Simulation summary

In-Zn-O in the amorphous phase (In:Zn at. ratio 1:3), O atom (bonded to 2 In and 2 Zn; 3.68 Å from the defect) at interstitial H (charge -1; as a hydroxyl; nearest metals In at 2.3 Å, Zn at 2.4 Å, Zn at 2.6 Å, In at 2.7 Å and Zn at 2.7 Å) | HSE06 on r2SCAN geometries (remark: such values missed their lab check; a learned potential made the glass; it may ionize in a larger cell; metals trap two of the electrons, and in HSE06 such forms are almost never as stable as charge +1; the sign means little, as η is near 1) | oxygen-17 quadrupolar coupling C_Q -1.69 MHz
Ru (elemental ruthenium) [P63/mmc], close-packed ledges of alternating A and B character on the (0001) surface plane, unreconstructed monolayer-high steps modeled by a (0 1 -1 12) vicinal slab with 14.0 Å terraces, mean value for the two steps that alternate | DFT (PBEsol) | decrease in step formation energy per step period upon structural relaxation 119 meV | total coordination deficit per step period relative to the terraces (r_cut = 3.15 Å) 2 | unit cell length along the step edge 2.69 angstrom | height of the surface step 2.12 angstrom
amorphous InGaZnO4 (a-InGaZnO4), O atom (bonded to 3 In and 1 Zn; 2.53 Å from the defect) at an O vacancy holding one H (charge -1; as H on metal; the missing O was bonded to 3 In and 1 Ga; nearest metals Ga at 1.5 Å, Zn at 1.9 Å, Ga at 2.2 Å, Zn at 3.2 Å and Ga at 3.3 Å) | LAK on r2SCAN geometries (remark: such values missed their lab check; a learned potential made the glass; metals trap two of the electrons, and in HSE06 such forms are almost never as stable as charge +1) | oxygen-17 quadrupolar coupling C_Q 2.92 MHz
W (110), bare, reaction C5H13O2Si* + H2 → C5H14O2Si + H* at a full inhibitor layer of trimethoxy(propyl)silane (bound by Si(nPr)(OMe)3 → SiC5H13O2* + CH2O* + ½ H2; 2.0 per nm²), 1.48 nm² periodic slab, gas held at 10 Pa | transition-state theory on optB88-vdW//r2SCAN+rVV10 (remark: r2SCAN+rVV10 missed its lab check on layers' densities and losses; the reference surface relaxed to a lower form) | −kB d ln k_des/d(1/T) of the gaseous product at 250 °C 1.30 eV | decadic logarithm of the rate constant for release of the gaseous product from the surface in s⁻¹ at 250 °C 9.0
Si(001)-(2×1):Cl, reaction SiH4(g) + Cl* → H* + SiH3Cl(g) (exchange with a surface group; the two bonds swap partners) at a surface Ge atom next to Ge, 2.36 nm² simulation cell | RPBE//r2SCAN+rVV10 (remark: not checked against measurements; a higher saddle may lie on the way; includes a rearrangement after desorption; other bonds change too; the saddle covers only a later part of the step) | maximum uphill energy along the full pathway through desorption, from any state to any later one 2.07 eV
Au (gold) [Fm-3m], Au vacancy at the intrinsic (111) stacking fault, with respect to the same site in the bulk | r2SCAN (VASP) (remark: not checked against measurements) | relative energy of the site with local hexagonal stacking at a distance of 1.2 Å from the middle of the fault 0.058 eV | site energy ΔE in a cubic (ABC) stacking environment, 3.6 Å from the central plane of the planar defect 0.024 eV | site energy ΔE in a cubic (ABC) stacking environment, 6.0 Å from the central plane of the planar defect 0.006 eV | site energy ΔE in a cubic (ABC) stacking environment, 10.7 Å from the central plane of the planar defect 0.000 eV
wurtzite aluminium nitride, Zr_Al, charge +1, atom: N with 3 Al at 1.89 to 1.91 Å and 1 Zr at 2.04 Å, 2.0 Å from the defect | r2SCAN ΔSCF (remark: such values missed their lab check) | N 1s binding energy shift with respect to the pristine bulk 0.54 eV | initial-state component of the nitrogen 1s XPS chemical shift, referenced to the defect-free host 0.75 eV | final-state term of the N 1s CLS (referenced to the defect-free bulk) -0.21 eV
reactant complex of the gas-phase oxygen transfer RhCp + N2O → RhOCp + N2, spin multiplicity 3 | ωB97X-D3(BJ) | scissile N–O bond distance 1.18 angstrom | N-O MBO (bond broken on reaction) 1.83 | rhodium–oxygen distance for the bond that the reaction forms 4.35 angstrom | MBO of the Rh–O bond that forms in the reaction 0.03
standard-density a-SiO2 network prepared by the bond-switch technique, reaction Si-O + HF → Si-F + H-O of one molecule with one Si-O bond, once the molecule has reacted with one 1.62 Å bond between the attacked Si (bonded to 4 O) and the leaving O (bonded to 2 Si, bond angle 122°), selected for its low transition state | r2SCAN+rVV10 (remark: the glass is a bond-switching model; the attacked bond doesn't fully break) | Bader charge on Si at the site of attack 3.28 e | AIM charge on the departing oxygen atom -1.53 e | Bader charge on the F atom of the molecule -0.86 e | Bader charge of the transferred hydrogen 0.71 e
aqueous conversion of [MoO2(C6H4O2)(OH)(H2O)]⁻ (distorted octahedral, singlet, ligand bound by 2 phenolic O) to [MoO2(C6H4O2)(OH)]⁻ (square pyramidal, singlet, ligand bound by 2 phenolic O), balanced by liquid water; ligand, in any protonation state: catecholate | PBE0-D3(BJ)/SMD//B3LYP-D4 with no outer waters (remark: not checked against measurements) | standard Gibbs free energy change at 25 °C -13.4 kJ/mol
Pd7P3 [R-3], r2SCAN-relaxed structure | r2SCAN + SOC + Boltzmann transport with a constant mean free path (remark: the same calculation in r2SCAN missed its lab check; the mean Hall coefficient's sign depends on the scattering that is assumed) | ordinary Hall coefficient for B ∥ a and ωcτ ≪ 1 at 295 K (RH < 0 for electrons) 0.032 ×10⁻¹⁰ m³/C | initial slope dρ_H/dB of the ordinary Hall resistivity at 295 K for B ∥ c (negative if electron-like) 2.59 ×10⁻¹⁰ m³/C | ordinary ⟨RH⟩ (295 K, B → 0, orientation average) 0.885 ×10⁻¹⁰ m³/C
amorphous multicomponent oxide with In, Ga and Zn cations in a mole ratio of 3:2:1, Ga atom (bonded to 4 O at 1.79 to 1.86 Å), no defects, quench #2 | LAK on r2SCAN geometries (remark: such values missed their lab check; a learned potential made the glass; the sign means little, as η is near 1) | C_Q(⁷¹Ga) 13.4 MHz
wurtzite zinc monoxide, H_O, q = +1 | HSE06 hybrid DFT (remark: rough, as an atom is too loosely held to be harmonic) | on-site force constant of H along the softest direction 1.8 eV/Å² | middle eigenvalue of the on-site force-constant matrix of H 2.5 eV/Å² | on-site IFC of H (stiffest axis) 2.5 eV/Å²
amorphous multicomponent oxide with In, Ga and Zn cations in a mole ratio of 1:2:1, O atom (bonded to 2 Ga and 1 Zn; to 3 Ga without the defect; 2.78 Å from the defect) at an O vacancy (charge +2; the missing O was bonded to 2 Ga and 1 Zn; nearest metals Zn at 2.1 Å, Ga at 2.7 Å, Ga at 2.9 Å, Ga at 3.3 Å and Ga at 3.3 Å) | HSE06 on r2SCAN geometries (remark: such values missed their lab check; a learned potential made the glass; includes a lasting rearrangement of the glass) | oxygen-17 quadrupolar coupling C_Q 4.18 MHz
Ga-Zn-O in the amorphous phase (Ga:Zn at. ratio 1:5), random atom, no defects introduced | HSE06 ΔSCF on r2SCAN geometries (remark: not checked against measurements; a learned potential made the glass) | mean Ga 2p core-level binding-energy shift over 4 sites (relative to the Ga mean in the defect-free film) -0.08 eV | Eb(Ga 2p, lowest of 4 sites) − Eb(Ga 2p, defect-free film mean) -0.31 eV | Ga 2p binding energy minus its mean over Ga atoms in the defect-free film, highest of 4 sites 0.11 eV | intersite spread in the chemical shift of the Ga 2p photoelectron binding energy (1σ, 4 sites) 0.21 eV | mean O 1s core-level binding-energy shift over 16 sites (relative to the O mean in the defect-free film) 0.14 eV | Eb(O 1s, lowest of 16 sites) − Eb(O 1s, defect-free film mean) -0.32 eV
gas-phase reaction CH3C(CH3)C(CH3)CH3 → dmbd + H2, dmbd: 2,3-dimethylbutadiene | r2SCAN+rVV10//PBE0-D3(BJ) (remark: the same calculation in ωB97M-V missed its lab check on main-group barriers) | activation enthalpy at 298 K (one step) 232.6 kJ/mol